First-principles data

Compound & Space group & System & Theory & Remark & Result \\
\hline
cubic Cr$_{2}$Hf(311) surface & Fd$\bar{3}$m, No. 227 & slab: large & r²SCAN & - & E$_{ads}$(Cl) from r2SCAN -2.87 eV; ΔE$_{ads}$(OH) at the r²SCAN level -2.54 eV; E$_{ads}$(Cl) − E$_{ads}$(OH) (r²SCAN) -0.33 eV \\
trigonal Al$_{7}$Ni$_{8}$Sn$_{2}$(0001) surface & P$\bar{3}$m1, No. 164 & slab: large & r²SCAN & - & E$_{ads}$(Cl) from r2SCAN -0.41 eV \\
orthorhombic AlReTi$_{2}$(001) surface & Pmma, No. 51 & slab: large & r²SCAN & - & E$_{ads}$(Cl) from r2SCAN -2.11 eV; ΔE$_{ads}$(OH) at the r²SCAN level -1.94 eV; E$_{ads}$(Cl) − E$_{ads}$(OH) (r²SCAN) -0.17 eV \\
hexagonal BBeTi(10$\bar{1}$4) surface & P6$_{3}$/mmc, No. 194 & slab: large & r²SCAN & - & E$_{ads}$(Cl) from r2SCAN -2.79 eV; ΔE$_{ads}$(OH) at the r²SCAN level -2.72 eV; E$_{ads}$(Cl) − E$_{ads}$(OH) (r²SCAN) -0.07 eV \\
tetragonal Ag$_{8}$Hf$_{16}$SiTe$_{7}$(001) surface & P4mm, No. 99 & slab: large & r²SCAN & - & E$_{ads}$(Cl) from r2SCAN -0.73 eV \\
ZnAl & R-3m & (0001) surface, slab: large & r²SCAN & - & E$_{ads}$(Cl) from r2SCAN -0.92 eV \\
tetragonal Cr$_{2}$Ti(001) surface & I4/mmm, No. 139 & slab: large & r²SCAN & - & E$_{ads}$(Cl) from r2SCAN -2.68 eV; ΔE$_{ads}$(OH) at the r²SCAN level -1.94 eV; E$_{ads}$(Cl) − E$_{ads}$(OH) (r²SCAN) -0.74 eV \\
cubic CoSSe(100) surface & P2$_{1}$3, No. 198 & slab: large & r²SCAN & - & E$_{ads}$(Cl) from r2SCAN -0.36 eV; ΔE$_{ads}$(OH) at the r²SCAN level 0.50 eV; E$_{ads}$(Cl) − E$_{ads}$(OH) (r²SCAN) -0.86 eV \\
tetragonal ordered TiGa$_{0.5}$Al$_{0.5}$ & P4/mmm, No. 123 & slab: large & r²SCAN & −2.41 eV on another face & E$_{ads}$(Cl) from r2SCAN -1.83 eV \\
orthorhombic AlCu(100) surface & Pmma, No. 51 & slab: large & r²SCAN & - & E$_{ads}$(Cl) from r2SCAN -0.83 eV \\
Mg3ZnN & Pm-3m & (100) surface & r²SCAN & - & E$_{ads}$(Cl) from r2SCAN -2.40 eV \\